1. a-InGaZnO₄ (cooling rate 3 K/ps), 11 O atoms (those within 4 Å of the defect) at interstitial H (charge -1; as H on metal; nearest metals In at 1.8 Å, Ga at 2.7 Å, Zn at 2.9 Å, Ga at 2.9 Å and In at 2.9 Å): DFT-r2SCAN (remark: not checked against measurements; a learned potential made the glass; usually not the lowest form at this charge; includes a lasting rearrangement of the glass; without the cell's charged background, about 0.2 eV higher per unit of positive charge) average defect-induced change in the initial-state O 1s binding energy of the same atoms 0.02 eV